Relaxed structures from a DFT study of Al(EtCp) adsorbed on Al-terminated NiAl(100)

They can include metastable forms and reference structures, such as a clean host or a free molecule. Learned potentials proposed many of the starting structures, and made any amorphous part.

A slab (Al49C7H9Ni36), relaxed in rev-vdW-DF2 with the first 48 atoms held:
101
Lattice="10.3862 0 0 -3.9947 9.5872 0 0 0 27.5" pbc="T T F"
Al 1.997 0.4 6
Al 5.992 1.198 6
Al -0.399 1.997 6
Al 3.595 2.796 6
Al 7.59 3.595 6
Al 1.198 4.394 6
Al 5.193 5.193 6
Al -1.198 5.992 6
Al 2.796 6.791 6
Al 6.791 7.59 6
Al 0.399 8.389 6
Al 4.394 9.188 6
Ni 0 0 7.44
Ni 3.995 0.799 7.44
Ni 7.989 1.598 7.44
Ni 1.598 2.397 7.44
Ni 5.593 3.196 7.44
Ni -0.799 3.995 7.44
Ni 3.196 4.794 7.44
Ni 7.19 5.593 7.44
Ni 0.799 6.392 7.44
Ni 4.794 7.19 7.44
Ni -1.598 7.989 7.44
Ni 2.397 8.788 7.44
Al 1.997 0.4 8.881
Al 5.992 1.198 8.881
Al -0.399 1.997 8.881
Al 3.595 2.796 8.881
Al 7.59 3.595 8.881
Al 1.198 4.394 8.881
Al 5.193 5.193 8.881
Al -1.198 5.992 8.881
Al 2.796 6.791 8.881
Al 6.791 7.59 8.881
Al 0.399 8.389 8.881
Al 4.394 9.188 8.881
Ni 0 0 10.321
Ni 3.995 0.799 10.321
Ni 7.989 1.598 10.321
Ni 1.598 2.397 10.321
Ni 5.593 3.196 10.321
Ni -0.799 3.995 10.321
Ni 3.196 4.794 10.321
Ni 7.19 5.593 10.321
Ni 0.799 6.392 10.321
Ni 4.794 7.19 10.321
Ni -1.598 7.989 10.321
Ni 2.397 8.788 10.321
Al 2.002 0.42 11.768
Al 6.011 1.168 11.764
Al -0.376 2 11.798
Al 3.561 2.802 11.761
Al 7.625 3.59 11.763
Al 1.175 4.391 11.797
Al 5.175 5.223 11.764
Al -1.205 5.973 11.769
Al 2.79 6.815 11.799
Al 6.774 7.578 11.771
Al 0.417 8.4 11.769
Al 4.402 9.164 11.796
Ni 5.594 3.195 13.008
Ni 4.014 0.829 13.197
Ni 7.995 1.595 13.225
Ni 3.189 4.798 13.22
Ni 7.169 5.561 13.203
Ni 0.739 6.428 13.218
Ni -1.597 7.991 13.175
Ni -3.933 9.551 13.223
Ni 1.642 2.425 13.344
Ni -0.843 3.969 13.345
Ni 4.785 7.131 13.356
Ni 2.406 8.841 13.35
Al 2.044 0.384 14.625
Al -0.39 1.949 14.641
Al 1.19 4.446 14.64
Al -1.242 6.011 14.622
Al 2.74 6.776 14.641
Al 6.826 7.557 14.624
Al 0.367 8.422 14.623
Al 4.449 9.199 14.623
Al 5.975 1.29 14.69
Al 3.682 2.819 14.681
Al 7.504 3.573 14.691
Al 5.206 5.099 14.697
Al 5.585 3.197 16.628
H 5.238 0.024 17.607
H 7.759 0.267 17.599
H 3.238 8.361 18.402
C 5.778 0.389 18.505
H 3.441 2.19 18.495
C 3.219 9.458 18.472
C 5.659 1.885 18.569
C 4.438 2.623 18.557
H 7.782 2.608 18.579
C 6.719 2.837 18.6
C 4.742 4.012 18.605
C 6.156 4.148 18.627
H 4.02 4.825 18.578
H 6.712 5.082 18.628
H 7.77 0.164 19.375
H 1.248 9.54 19.366

A slab (Al49C7H9Ni36), relaxed in rev-vdW-DF2 with the first 48 atoms held:
101
Lattice="10.3862 0 0 -3.9947 9.5872 0 0 0 27.5" pbc="T T F"
Al 1.997 0.4 6
Al 5.992 1.198 6
Al -0.399 1.997 6
Al 3.595 2.796 6
Al 7.59 3.595 6
Al 1.198 4.394 6
Al 5.193 5.193 6
Al -1.198 5.992 6
Al 2.796 6.791 6
Al 6.791 7.59 6
Al 0.399 8.389 6
Al 4.394 9.188 6
Ni 0 0 7.44
Ni 3.995 0.799 7.44
Ni 7.989 1.598 7.44
Ni 1.598 2.397 7.44
Ni 5.593 3.196 7.44
Ni -0.799 3.995 7.44
Ni 3.196 4.794 7.44
Ni 7.19 5.593 7.44
Ni 0.799 6.392 7.44
Ni 4.794 7.19 7.44
Ni -1.598 7.989 7.44
Ni 2.397 8.788 7.44
Al 1.997 0.4 8.881
Al 5.992 1.198 8.881
Al -0.399 1.997 8.881
Al 3.595 2.796 8.881
Al 7.59 3.595 8.881
Al 1.198 4.394 8.881
Al 5.193 5.193 8.881
Al -1.198 5.992 8.881
Al 2.796 6.791 8.881
Al 6.791 7.59 8.881
Al 0.399 8.389 8.881
Al 4.394 9.188 8.881
Ni 0 0 10.321
Ni 3.995 0.799 10.321
Ni 7.989 1.598 10.321
Ni 1.598 2.397 10.321
Ni 5.593 3.196 10.321
Ni -0.799 3.995 10.321
Ni 3.196 4.794 10.321
Ni 7.19 5.593 10.321
Ni 0.799 6.392 10.321
Ni 4.794 7.19 10.321
Ni -1.598 7.989 10.321
Ni 2.397 8.788 10.321
Al 1.974 0.396 11.797
Al 5.973 1.229 11.765
Al -0.407 1.978 11.769
Al 3.59 2.819 11.799
Al 7.573 3.583 11.771
Al 1.216 4.405 11.769
Al 5.201 5.169 11.797
Al -1.193 6.012 11.768
Al 2.815 6.76 11.763
Al 6.814 7.593 11.798
Al 0.365 8.394 11.762
Al 4.429 9.183 11.763
Ni 2.398 8.788 13.008
Ni 3.988 0.802 13.222
Ni 7.967 1.567 13.204
Ni 1.538 2.432 13.216
Ni -0.798 3.996 13.177
Ni 7.252 5.556 13.219
Ni 0.818 6.421 13.196
Ni 4.8 7.188 13.224
Ni -1.554 8.019 13.345
Ni 6.348 9.56 13.345
Ni 5.584 3.137 13.357
Ni 3.207 4.846 13.351
Al 1.989 0.452 14.641
Al -0.442 2.015 14.622
Al 3.539 2.781 14.641
Al 7.624 3.563 14.624
Al 1.168 4.426 14.619
Al 5.25 5.206 14.629
Al -1.153 5.977 14.624
Al 6.8 7.539 14.642
Al 6.005 1.103 14.7
Al 2.78 6.881 14.685
Al 0.487 8.41 14.683
Al 4.309 9.165 14.69
Al 2.398 8.78 16.629
H 1.739 5.643 17.555
H 4.269 5.594 17.606
H 3.555 4.164 18.377
C 3.662 5.255 18.462
C 2.294 5.933 18.471
H 0.176 7.988 18.505
C 7.092 0.035 18.633
C 5.671 0.062 18.621
H 7.751 0.9 18.641
H 5.046 0.952 18.613
C 2.346 7.432 18.556
H 4.536 7.908 18.553
C 1.216 8.303 18.561
C 3.507 8.257 18.587
H 1.692 5.55 19.313
H 4.226 5.473 19.382

A slab (Al49C7H9Ni36), relaxed in rev-vdW-DF2 with the first 48 atoms held:
101
Lattice="10.3862 0 0 -3.9947 9.5872 0 0 0 27.5" pbc="T T F"
Al 1.997 0.4 6
Al 5.992 1.198 6
Al -0.399 1.997 6
Al 3.595 2.796 6
Al 7.59 3.595 6
Al 1.198 4.394 6
Al 5.193 5.193 6
Al -1.198 5.992 6
Al 2.796 6.791 6
Al 6.791 7.59 6
Al 0.399 8.389 6
Al 4.394 9.188 6
Ni 0 0 7.44
Ni 3.995 0.799 7.44
Ni 7.989 1.598 7.44
Ni 1.598 2.397 7.44
Ni 5.593 3.196 7.44
Ni -0.799 3.995 7.44
Ni 3.196 4.794 7.44
Ni 7.19 5.593 7.44
Ni 0.799 6.392 7.44
Ni 4.794 7.19 7.44
Ni -1.598 7.989 7.44
Ni 2.397 8.788 7.44
Al 1.997 0.4 8.881
Al 5.992 1.198 8.881
Al -0.399 1.997 8.881
Al 3.595 2.796 8.881
Al 7.59 3.595 8.881
Al 1.198 4.394 8.881
Al 5.193 5.193 8.881
Al -1.198 5.992 8.881
Al 2.796 6.791 8.881
Al 6.791 7.59 8.881
Al 0.399 8.389 8.881
Al 4.394 9.188 8.881
Ni 0 0 10.321
Ni 3.995 0.799 10.321
Ni 7.989 1.598 10.321
Ni 1.598 2.397 10.321
Ni 5.593 3.196 10.321
Ni -0.799 3.995 10.321
Ni 3.196 4.794 10.321
Ni 7.19 5.593 10.321
Ni 0.799 6.392 10.321
Ni 4.794 7.19 10.321
Ni -1.598 7.989 10.321
Ni 2.397 8.788 10.321
Al 2.033 0.394 11.765
Al 5.967 1.196 11.798
Al -0.417 2.028 11.763
Al 3.59 2.775 11.771
Al 7.584 3.618 11.798
Al 1.183 4.38 11.769
Al 5.21 5.206 11.768
Al -1.192 5.969 11.797
Al 2.8 6.811 11.768
Al 6.81 7.56 11.762
Al 0.423 8.393 11.799
Al 4.358 9.194 11.763
Ni -0.001 0 13.008
Ni 7.984 1.603 13.223
Ni 1.578 2.365 13.204
Ni 5.536 3.238 13.217
Ni 3.197 4.794 13.178
Ni 0.854 6.35 13.215
Ni 4.814 7.219 13.195
Ni -1.592 7.984 13.223
Ni -0.808 3.944 13.346
Ni 7.202 5.644 13.346
Ni 3.945 0.768 13.356
Ni 2.441 8.82 13.352
Al 5.982 1.257 14.634
Al 3.554 2.815 14.624
Al 7.539 3.583 14.642
Al 1.231 4.361 14.622
Al 5.163 5.228 14.622
Al -1.146 6.004 14.642
Al 2.838 6.775 14.616
Al 0.407 8.331 14.64
Al 1.905 0.375 14.698
Al -0.387 1.91 14.69
Al 6.776 7.679 14.684
Al 4.484 9.208 14.686
Al 10.382 0.002 16.629
H 6.684 0.149 17.621
H 3.936 7.534 17.555
H 1.776 8.425 18.393
H 6.742 7.262 18.507
C 3.931 8.157 18.473
C 2.685 9.038 18.475
C 9.401 0.739 18.587
C 0.412 1.022 18.631
H 8.607 1.481 18.551
H 0.865 2.01 18.638
C 6.529 8.329 18.562
C 5.227 8.913 18.556
H -1.809 9.24 18.613
C -2.888 9.37 18.62
H 3.884 7.441 19.311
H 6.609 0.047 19.398

A slab (Al49C7H9Ni36), relaxed in rev-vdW-DF2 with the first 48 atoms held:
101
Lattice="10.3862 0 0 -3.9947 9.5872 0 0 0 27.5" pbc="T T F"
Al 1.997 0.4 6
Al 5.992 1.198 6
Al -0.399 1.997 6
Al 3.595 2.796 6
Al 7.59 3.595 6
Al 1.198 4.394 6
Al 5.193 5.193 6
Al -1.198 5.992 6
Al 2.796 6.791 6
Al 6.791 7.59 6
Al 0.399 8.389 6
Al 4.394 9.188 6
Ni 0 0 7.44
Ni 3.995 0.799 7.44
Ni 7.989 1.598 7.44
Ni 1.598 2.397 7.44
Ni 5.593 3.196 7.44
Ni -0.799 3.995 7.44
Ni 3.196 4.794 7.44
Ni 7.19 5.593 7.44
Ni 0.799 6.392 7.44
Ni 4.794 7.19 7.44
Ni -1.598 7.989 7.44
Ni 2.397 8.788 7.44
Al 1.997 0.4 8.881
Al 5.992 1.198 8.881
Al -0.399 1.997 8.881
Al 3.595 2.796 8.881
Al 7.59 3.595 8.881
Al 1.198 4.394 8.881
Al 5.193 5.193 8.881
Al -1.198 5.992 8.881
Al 2.796 6.791 8.881
Al 6.791 7.59 8.881
Al 0.399 8.389 8.881
Al 4.394 9.188 8.881
Ni 0 0 10.321
Ni 3.995 0.799 10.321
Ni 7.989 1.598 10.321
Ni 1.598 2.397 10.321
Ni 5.593 3.196 10.321
Ni -0.799 3.995 10.321
Ni 3.196 4.794 10.321
Ni 7.19 5.593 10.321
Ni 0.799 6.392 10.321
Ni 4.794 7.19 10.321
Ni -1.598 7.989 10.321
Ni 2.397 8.788 10.321
Al 1.99 0.424 11.796
Al 5.975 1.187 11.769
Al -0.382 2.01 11.771
Al 3.601 2.773 11.799
Al 7.597 3.615 11.769
Al 1.217 4.364 11.765
Al 5.217 5.196 11.797
Al -1.234 5.997 11.763
Al 2.831 6.785 11.761
Al 6.768 7.587 11.798
Al 0.38 8.419 11.763
Al 4.389 9.168 11.768
Ni 0.798 6.392 13.008
Ni 10.324 0.036 13.222
Ni 7.989 1.596 13.176
Ni 5.652 3.159 13.216
Ni -0.777 4.027 13.204
Ni 3.203 4.789 13.221
Ni -1.604 7.992 13.225
Ni 2.378 8.759 13.196
Ni 3.985 0.747 13.35
Ni 7.235 5.619 13.346
Ni 4.75 7.162 13.344
Ni 1.607 2.457 13.357
Al 1.942 0.388 14.623
Al 6.024 1.166 14.622
Al -0.434 2.03 14.624
Al 3.652 2.811 14.642
Al 7.633 3.577 14.622
Al 5.202 5.141 14.64
Al 6.782 7.639 14.641
Al 4.348 9.203 14.625
Al 1.186 4.489 14.7
Al -1.112 6.016 14.693
Al 2.71 6.77 14.681
Al 0.417 8.299 14.687
Al 0.809 6.399 16.629
H 5.12 0.002 17.574
H -1.397 9.33 17.605
H 3.136 1.251 18.374
C 3.156 0.155 18.463
H 2.949 7.452 18.483
C 0.599 9.231 18.482
H -0.294 4.53 18.649
H 2.395 4.811 18.59
C 0.253 5.47 18.636
C 1.666 5.618 18.61
C -0.322 6.775 18.601
H -1.387 6.995 18.582
C 1.957 7.01 18.552
C 0.729 7.736 18.561
H 5.138 0.093 19.331
H -1.38 9.463 19.38

A slab (Al49C7H9Ni36), relaxed in rev-vdW-DF2 with the first 48 atoms held:
101
Lattice="10.3862 0 0 -3.9947 9.5872 0 0 0 27.5" pbc="T T F"
Al 1.997 0.4 6
Al 5.992 1.198 6
Al -0.399 1.997 6
Al 3.595 2.796 6
Al 7.59 3.595 6
Al 1.198 4.394 6
Al 5.193 5.193 6
Al -1.198 5.992 6
Al 2.796 6.791 6
Al 6.791 7.59 6
Al 0.399 8.389 6
Al 4.394 9.188 6
Ni 0 0 7.44
Ni 3.995 0.799 7.44
Ni 7.989 1.598 7.44
Ni 1.598 2.397 7.44
Ni 5.593 3.196 7.44
Ni -0.799 3.995 7.44
Ni 3.196 4.794 7.44
Ni 7.19 5.593 7.44
Ni 0.799 6.392 7.44
Ni 4.794 7.19 7.44
Ni -1.598 7.989 7.44
Ni 2.397 8.788 7.44
Al 1.997 0.4 8.881
Al 5.992 1.198 8.881
Al -0.399 1.997 8.881
Al 3.595 2.796 8.881
Al 7.59 3.595 8.881
Al 1.198 4.394 8.881
Al 5.193 5.193 8.881
Al -1.198 5.992 8.881
Al 2.796 6.791 8.881
Al 6.791 7.59 8.881
Al 0.399 8.389 8.881
Al 4.394 9.188 8.881
Ni 0 0 10.321
Ni 3.995 0.799 10.321
Ni 7.989 1.598 10.321
Ni 1.598 2.397 10.321
Ni 5.593 3.196 10.321
Ni -0.799 3.995 10.321
Ni 3.196 4.794 10.321
Ni 7.19 5.593 10.321
Ni 0.799 6.392 10.321
Ni 4.794 7.19 10.321
Ni -1.598 7.989 10.321
Ni 2.397 8.788 10.321
Al 3.611 2.795 11.738
Al 1.204 4.413 11.734
Al 1.975 0.384 11.78
Al 5.997 1.172 11.765
Al -0.392 1.982 11.761
Al 7.625 3.598 11.771
Al 5.223 5.204 11.765
Al -1.209 6.018 11.784
Al 2.789 6.816 11.772
Al 6.782 7.577 11.796
Al 0.359 8.399 11.789
Al 4.377 9.173 11.784
Ni 5.635 3.172 13.145
Ni 3.217 4.821 13.115
Ni 3.949 0.837 13.23
Ni 1.644 2.46 13.175
Ni -0.718 4.021 13.202
Ni 0.805 6.404 13.206
Ni 4.768 7.175 13.248
Ni 8.024 1.548 13.262
Ni 7.217 5.608 13.309
Ni 2.352 8.77 13.305
Ni 6.326 9.515 13.262
Ni -1.738 7.983 13.387
Al -0.339 2.022 14.542
Al 1.948 0.468 14.586
Al 5.959 1.233 14.582
Al 3.614 2.854 14.602
Al 7.66 3.554 14.586
Al 1.275 4.425 14.609
Al 5.239 5.046 14.595
Al -1.157 5.969 14.638
Al 0.327 8.409 14.61
Al 2.721 6.776 14.714
Al 4.316 9.182 14.741
Al 6.665 7.53 14.869
H 9.64 0.708 16.54
C 5.105 9.318 16.638
Al 4.287 6.113 16.651
C 6.088 8.126 16.805
H 6.583 0.892 17.166
H -3.331 8.467 17.234
C 4.225 9.308 17.83
C 5.386 7.267 17.897
C 7.232 0.81 18.075
H 7.762 1.783 18.101
H 6.052 6.667 18.531
C 4.427 8.174 18.554
H 1.755 9.318 19.248
C 6.349 0.652 19.307
H 5.655 1.499 19.399
H 3.872 7.897 19.453
H 6.952 0.607 20.226

A slab (Al49C7H9Ni36), relaxed in rev-vdW-DF2 with the first 48 atoms held:
101
Lattice="10.3862 0 0 -3.9947 9.5872 0 0 0 27.5" pbc="T T F"
Al 1.997 0.4 6
Al 5.992 1.198 6
Al -0.399 1.997 6
Al 3.595 2.796 6
Al 7.59 3.595 6
Al 1.198 4.394 6
Al 5.193 5.193 6
Al -1.198 5.992 6
Al 2.796 6.791 6
Al 6.791 7.59 6
Al 0.399 8.389 6
Al 4.394 9.188 6
Ni 0 0 7.44
Ni 3.995 0.799 7.44
Ni 7.989 1.598 7.44
Ni 1.598 2.397 7.44
Ni 5.593 3.196 7.44
Ni -0.799 3.995 7.44
Ni 3.196 4.794 7.44
Ni 7.19 5.593 7.44
Ni 0.799 6.392 7.44
Ni 4.794 7.19 7.44
Ni -1.598 7.989 7.44
Ni 2.397 8.788 7.44
Al 1.997 0.4 8.881
Al 5.992 1.198 8.881
Al -0.399 1.997 8.881
Al 3.595 2.796 8.881
Al 7.59 3.595 8.881
Al 1.198 4.394 8.881
Al 5.193 5.193 8.881
Al -1.198 5.992 8.881
Al 2.796 6.791 8.881
Al 6.791 7.59 8.881
Al 0.399 8.389 8.881
Al 4.394 9.188 8.881
Ni 0 0 10.321
Ni 3.995 0.799 10.321
Ni 7.989 1.598 10.321
Ni 1.598 2.397 10.321
Ni 5.593 3.196 10.321
Ni -0.799 3.995 10.321
Ni 3.196 4.794 10.321
Ni 7.19 5.593 10.321
Ni 0.799 6.392 10.321
Ni 4.794 7.19 10.321
Ni -1.598 7.989 10.321
Ni 2.397 8.788 10.321
Al 6.011 1.208 11.737
Al 0.399 8.367 11.739
Al 1.999 0.403 11.758
Al -0.397 1.999 11.758
Al 3.592 2.795 11.764
Al 7.576 3.612 11.773
Al 1.199 4.391 11.759
Al 5.187 5.188 11.8
Al -1.219 5.998 11.774
Al 2.795 6.775 11.752
Al 6.792 7.597 11.8
Al 4.409 9.194 11.753
Ni -0.802 3.995 13.125
Ni 2.405 8.784 13.135
Ni 4.05 0.765 13.159
Ni 8.021 1.628 13.225
Ni 5.603 3.176 13.231
Ni 0.782 6.347 13.228
Ni 4.786 7.19 13.196
Ni -1.577 7.989 13.232
Ni 0.001 0.062 13.256
Ni 1.557 2.423 13.256
Ni 3.14 4.772 13.259
Ni 7.17 5.607 13.303
Al 2.056 0.417 14.544
Al 6.015 1.165 14.563
Al 3.604 2.739 14.567
Al 2.787 6.821 14.572
Al 0.441 8.381 14.561
Al 4.365 9.184 14.571
Al -0.416 2.022 14.735
Al 7.577 3.583 14.675
Al 1.179 4.389 14.732
Al 5.075 5.15 14.709
Al -1.19 6.015 14.681
Al 6.78 7.716 14.705
C 0.191 4.257 16.514
Al 6.771 5.879 16.511
C -0.672 2.942 16.56
C 8.237 3.462 16.611
C -0.822 5.44 16.618
H 1.226 0.791 17.078
H 7.579 2.757 17.148
H -0.407 6.304 17.163
C 8.31 4.847 17.275
H 0.89 4.273 17.372
H 9.287 1.251 17.838
C -0.374 2.086 17.802
H 1.81 2.296 17.828
C 1.037 1.514 17.896
H 8.388 4.793 18.378
H -0.57 2.703 18.703
H 1.187 0.97 18.841
